Simulation summary

compound & space group & system & method & remark & result \\
\hline
tantalum disilicide (TaSi2) & P6222, No. 180 & freestanding nanowire (growth direction [10-10], diameter 0.58 nm), 15 atoms per unit cell, composition Ta5Si10, T = 300 K, transport along the wire axis & r2SCAN meta-GGA & not checked against measurements; partly reconstructed from the ideal cut; another spin state competes & ballistic conductance 1.78 G₀; ballistic conductance per cross-sectional area 0.527 ×10¹⁵ S/m²; ratio to the bulk's ballistic conductance per area 1.48; ratio to the bulk's conductivity (at the same constant relaxation time) 1.80 \\
Al3Hf & I4/mmm, No. 139 & freestanding nanowire (growth direction [001], diameter 0.77 nm), D022, Al18Hf6 per repeat unit (24 atoms), T = 300 K, conduction along the nanowire axis & r2SCAN meta-GGA & not checked against measurements; partly reconstructed from the ideal cut; magnetic here, unlike the bulk, perhaps spuriously; functionals differ widely on its moments; its moments gain little, and may vanish with more k-points & ballistic conductance 1.73 G₀; ballistic conductance per cross-sectional area 0.291 ×10¹⁵ S/m²; ratio to the bulk's ballistic conductance per area 0.614; ratio to the bulk's conductivity (at the same constant relaxation time) 0.273; share of the ballistic conductance in the majority spin channel 58 % \\
trimolybdenum silicide (Mo3Si) & Pm-3n, No. 223 & freestanding nanowire (growth direction [110], diameter 0.43 nm), 7 atoms per unit cell, composition Mo5Si2, T = 300 K, transport along the wire axis & r2SCAN meta-GGA & not checked against measurements; magnetic here, unlike the bulk, perhaps spuriously; functionals differ widely on its moments; a lower magnetic state may have been missed & ballistic conductance (Fermi level shifted by -0.2 eV) 0.0062 G₀; ballistic conductance (Fermi level shifted by -0.1 eV) 0.0001 G₀; ballistic conductance (Fermi level shifted by +0.1 eV) 0.0001 G₀; ballistic conductance (Fermi level shifted by +0.2 eV) 0.0045 G₀ \\
Ru2Si & Pnma & free-standing 0.61 nm diameter [100] nanowire, 12 atoms per repeat, as Ru8Si4, 300 K, current along the wire & RPBE on rescaled r2SCAN geometries & not checked against measurements; functionals differ widely on its moments; very sensitive to the Fermi level & ballistic conductance (Fermi level shifted by -0.2 eV) 2.31 G₀; ballistic conductance (Fermi level shifted by -0.1 eV) 2.78 G₀; ballistic conductance (Fermi level shifted by +0.1 eV) 1.17 G₀; ballistic conductance (Fermi level shifted by +0.2 eV) 1.37 G₀ \\
tungsten monocarbide (WC) & P-6m2, No. 187 & freestanding nanowire (growth direction [10-10], diameter 1.49 nm), 84 atoms per unit cell, composition W42C42, T = 300 K, transport along the wire axis & r2SCAN meta-GGA & not checked against measurements; magnetic here, unlike the bulk, perhaps spuriously; functionals differ widely on its moments; the k-mesh may miscount a channel & ballistic conductance 3.25 G₀; ballistic conductance per cross-sectional area 0.145 ×10¹⁵ S/m²; ratio to the bulk's ballistic conductance per area 0.548; ratio to the bulk's conductivity (at the same constant relaxation time) 0.131; share of the ballistic conductance in the majority spin channel 44 % \\
platinum dialuminide (PtAl2) & Fm-3m, No. 225 & freestanding nanowire (growth direction [110], diameter 0.46 nm), 4 atoms per unit cell, composition Al3Pt, T = 300 K, transport along the wire axis & RPBE on rescaled r2SCAN geometries & not checked against measurements & ballistic conductance (Fermi level shifted by -0.2 eV) 1.95 G₀; ballistic conductance (Fermi level shifted by -0.1 eV) 3.37 G₀; ballistic conductance (Fermi level shifted by +0.1 eV) 3.87 G₀; ballistic conductance (Fermi level shifted by +0.2 eV) 2.19 G₀ \\
Al3Ir & P63/mmc, No. 194 & freestanding nanowire (growth direction [10-10], diameter 0.92 nm), 32 atoms per unit cell, composition Al24Ir8, T = 300 K, transport along the wire axis & PBEsol + non-self-consistent spin-orbit coupling on rescaled r2SCAN geometries & not checked against measurements; partly reconstructed from the ideal cut & ballistic conductance (Fermi level shifted by -0.2 eV) 2.03 G₀; ballistic conductance (Fermi level shifted by -0.1 eV) 2.43 G₀; ballistic conductance (Fermi level shifted by +0.1 eV) 2.52 G₀; ballistic conductance (Fermi level shifted by +0.2 eV) 3.72 G₀ \\
Pd2Al3 & P-3m1, No. 164 & freestanding nanowire (growth direction [10-10], diameter 0.64 nm), 15 atoms per unit cell, composition Al9Pd6, T = 300 K, transport along the wire axis & RPBE on rescaled r2SCAN geometries & not checked against measurements; partly reconstructed from the ideal cut & ballistic conductance (Fermi level shifted by -0.2 eV) 3.33 G₀; ballistic conductance (Fermi level shifted by -0.1 eV) 3.89 G₀; ballistic conductance (Fermi level shifted by +0.1 eV) 3.49 G₀; ballistic conductance (Fermi level shifted by +0.2 eV) 1.55 G₀ \\
ScAl & Pm-3m & free-standing 0.64 nm diameter [110] nanowire, 8 atoms per repeat, as Al4Sc4, 300 K, current along the wire & PBEsol on rescaled r2SCAN geometries & not checked against measurements & ballistic conductance 4.46 G₀; ballistic conductance per cross-sectional area 1.09 ×10¹⁵ S/m²; ratio to the bulk's ballistic conductance per area 2.86; ratio to the bulk's conductivity (at the same constant relaxation time) 2.38; share of the ballistic conductance in the majority spin channel 44 % \\
Ru2Al3 & I4/mmm, No. 139 & freestanding nanowire (growth direction [100], diameter 0.75 nm), 10 atoms per unit cell, composition Al6Ru4, T = 300 K, transport along the wire axis & PBEsol + non-self-consistent spin-orbit coupling on rescaled r2SCAN geometries & not checked against measurements; functionals differ widely on its moments; run without spin, though it may be magnetic & ballistic conductance (Fermi level shifted by -0.2 eV) 5.01 G₀; ballistic conductance (Fermi level shifted by -0.1 eV) 4.97 G₀; ballistic conductance (Fermi level shifted by +0.1 eV) 6.04 G₀; ballistic conductance (Fermi level shifted by +0.2 eV) 5.89 G₀ \\
niobium disilicide (NbSi2) & P6222, No. 180 & freestanding nanowire (growth direction [0001], diameter 1.01 nm), 36 atoms per unit cell, composition Nb12Si24, T = 300 K, transport along the wire axis & r2SCAN meta-GGA & not checked against measurements; partly reconstructed from the ideal cut; magnetic here, unlike the bulk, perhaps spuriously; functionals differ widely on its moments; its moments gain little, and may vanish with more k-points & ballistic conductance (Fermi level shifted by -0.2 eV) 2.61 G₀; ballistic conductance (Fermi level shifted by -0.1 eV) 2.87 G₀; ballistic conductance (Fermi level shifted by +0.1 eV) 3.73 G₀; ballistic conductance (Fermi level shifted by +0.2 eV) 3.43 G₀ \\
HfN & Fm-3m & free-standing 0.6 nm diameter [110] nanowire, 8 atoms per repeat, as Hf4N4, 300 K, current along the wire & PBEsol on rescaled r2SCAN geometries & not checked against measurements & ballistic conductance 1.29 G₀; ballistic conductance per cross-sectional area 0.350 ×10¹⁵ S/m²; ratio to the bulk's ballistic conductance per area 0.299; ratio to the bulk's conductivity (at the same constant relaxation time) 0.127; share of the ballistic conductance in the majority spin channel 61 % \\
rhenium (Re) & P63/mmc, No. 194 & freestanding nanowire (growth direction [2-1-10], diameter 0.64 nm), 6 atoms per unit cell, T = 300 K, transport along the wire axis & r2SCAN meta-GGA & not checked against measurements & ballistic conductance 5.27 G₀; ballistic conductance per cross-sectional area 1.28 ×10¹⁵ S/m²; ratio to the bulk's ballistic conductance per area 1.15; ratio to the bulk's conductivity (at the same constant relaxation time) 1.07 \\
titanium (Ti) & P63/mmc, No. 194 & freestanding nanowire (growth direction [10-10], diameter 0.78 nm), 14 atoms per unit cell, T = 300 K, transport along the wire axis & r2SCAN meta-GGA & not checked against measurements; partly reconstructed from the ideal cut; a lower magnetic state may have been missed; magnetic here, unlike the bulk, perhaps spuriously; functionals differ widely on its moments & ballistic conductance 4.04 G₀; ballistic conductance per cross-sectional area 0.657 ×10¹⁵ S/m²; ratio to the bulk's ballistic conductance per area 1.11; ratio to the bulk's conductivity (at the same constant relaxation time) 0.960; share of the ballistic conductance in the majority spin channel 38 % \\
cobalt metal (Co) & P63/mmc, No. 194 & freestanding nanowire (growth direction [0001], diameter 1.34 nm), 54 atoms per unit cell, T = 300 K, transport along the wire axis & DFT (PBEsol) & not checked against measurements; a lower magnetic state may have been missed; the k-mesh may miscount a channel & ballistic conductance (Fermi level shifted by -0.2 eV) 15.8 G₀; ballistic conductance (Fermi level shifted by -0.1 eV) 19.4 G₀; ballistic conductance (Fermi level shifted by +0.1 eV) 15.0 G₀; ballistic conductance (Fermi level shifted by +0.2 eV) 16.6 G₀ \\
iridium monosilicide (IrSi) & Pnma, No. 62 & freestanding nanowire (growth direction [010], diameter 1.33 nm), 32 atoms per unit cell, composition Ir16Si16, T = 300 K, transport along the wire axis & RPBE on rescaled r2SCAN geometries & not checked against measurements & ballistic conductance 11.2 G₀; ballistic conductance per cross-sectional area 0.611 ×10¹⁵ S/m²; ratio to the bulk's ballistic conductance per area 0.905; ratio to the bulk's conductivity (at the same constant relaxation time) 0.588 \\
gold dialuminide (AuAl2) & Fm-3m, No. 225 & freestanding nanowire (growth direction [110], diameter 1.49 nm), 41 atoms per unit cell, composition Al27Au14, T = 300 K, transport along the wire axis & PBEsol + non-self-consistent spin-orbit coupling on rescaled r2SCAN geometries & not checked against measurements; partly reconstructed from the ideal cut & ballistic conductance 10.6 G₀; ballistic conductance per cross-sectional area 0.472 ×10¹⁵ S/m²; ratio to the bulk's ballistic conductance per area 0.710; ratio to the bulk's conductivity (at the same constant relaxation time) 0.429 \\
vanadium disilicide (VSi2) & P6222, No. 180 & freestanding nanowire (growth direction [0001], diameter 0.82 nm), 27 atoms per unit cell, composition V9Si18, T = 300 K, transport along the wire axis & RPBE on rescaled r2SCAN geometries & not checked against measurements & ballistic conductance 1.23 G₀; ballistic conductance per cross-sectional area 0.174 ×10¹⁵ S/m²; ratio to the bulk's ballistic conductance per area 0.420; ratio to the bulk's conductivity (at the same constant relaxation time) 0.155; share of the ballistic conductance in the majority spin channel 78 % \\
copper dialuminide (CuAl2) & I4/mcm, No. 140 & freestanding nanowire (growth direction [100], diameter 1.48 nm), 72 atoms per unit cell, composition Al48Cu24, T = 300 K, transport along the wire axis & RPBE on rescaled r2SCAN geometries & not checked against measurements; partly reconstructed from the ideal cut & ballistic conductance (Fermi level shifted by -0.1 eV) 11.2 G₀ \\
tantalum(IV) carbide (TaC) & Fm-3m, No. 225 & freestanding nanowire (growth direction [111], diameter 0.61 nm), 20 atoms per unit cell, composition Ta10C10, T = 300 K, transport along the wire axis & RPBE on rescaled r2SCAN geometries & not checked against measurements & ballistic conductance (Fermi level shifted by -0.2 eV) 0.874 G₀; ballistic conductance (Fermi level shifted by -0.1 eV) 1.18 G₀; ballistic conductance (Fermi level shifted by +0.1 eV) 0.951 G₀; ballistic conductance (Fermi level shifted by +0.2 eV) 1.64 G₀ \\
titanium disilicide (TiSi2) & Cmcm, No. 63 & freestanding nanowire (growth direction [001], diameter 1.51 nm), 45 atoms per unit cell, composition Ti15Si30, T = 300 K, transport along the wire axis & RPBE on rescaled r2SCAN geometries & not checked against measurements & ballistic conductance 5.65 G₀; ballistic conductance per cross-sectional area 0.240 ×10¹⁵ S/m²; ratio to the bulk's ballistic conductance per area 0.656; ratio to the bulk's conductivity (at the same constant relaxation time) 0.320; share of the ballistic conductance in the majority spin channel 51 % \\
Os2Al3 & I4/mmm, No. 139 & freestanding nanowire (growth direction [100], diameter 1.34 nm), 32 atoms per unit cell, composition Al19Os13, T = 300 K, transport along the wire axis & PBEsol + non-self-consistent spin-orbit coupling on rescaled r2SCAN geometries & not checked against measurements; functionals differ widely on its moments; its moments gain little, and may vanish with more k-points & ballistic conductance 10.6 G₀; ballistic conductance per cross-sectional area 0.585 ×10¹⁵ S/m²; ratio to the bulk's ballistic conductance per area 1.03; ratio to the bulk's conductivity (at the same constant relaxation time) 0.854 \\
zirconium trialuminide (Al3Zr) & I4/mmm, No. 139 & freestanding nanowire (growth direction [100], diameter 0.47 nm), D0₂₃-type, 4 atoms per period along the axis, Al3Zr, T = 300 K, I ∥ wire axis & r2SCAN meta-GGA & not checked against measurements; magnetic here, unlike the bulk, perhaps spuriously; functionals differ widely on its moments & ballistic conductance 1.13 G₀; ballistic conductance per cross-sectional area 0.508 ×10¹⁵ S/m²; ratio to the bulk's ballistic conductance per area 1.17; ratio to the bulk's conductivity (at the same constant relaxation time) 0.652; share of the ballistic conductance in the majority spin channel 56 % \\
Cu3Al & Pmmn, No. 59 & freestanding nanowire (growth direction [100], diameter 0.94 nm), with a the shorter of a and b, 24 atoms per period, composition Al6Cu18, 300 K, current flowing along the wire & RPBE on rescaled r2SCAN geometries & not checked against measurements & ballistic conductance 8.82 G₀; ballistic conductance per cross-sectional area 0.947 ×10¹⁵ S/m²; ratio to the bulk's ballistic conductance per area 0.935; ratio to the bulk's conductivity (at the same constant relaxation time) 0.829 \\